First-principles data

According to DFT (r2SCAN), CoIr5Ga4 (P4/mmm) has an average net Bader charge per Co atom of 0.59 e, an average net Bader charge per Ir atom of -0.83 e and an average net Bader charge per Ga atom of 0.89 e.
At the r²SCAN+rVV10 with HSE06 band edges level, the point defect Mn_{In} in chalcopyrite AgInSe2 (I-42d, No. 122) (growth conditions most conducive to defect formation) (remark: further charges may be stable) shows a formation energy at the VBM for charge state -1 of 1.03 eV.
At the r²SCAN+rVV10 and r²SCAN level, Ca3Sb2 (Pnma, No. 62) shows an effective mass of the electron polaron of 1.9 m0 and a hole-polaron mass m_pol of 2.7 m0.
At the DFT (r2SCAN) level, Al2AsP (P-4m2, No. 115) (remark: signs depend on the cell's orientation) shows a purely electronic Pockels coefficient r13 of -1.43 pm/V and a purely electronic Pockels coefficient r51 of -1.43 pm/V.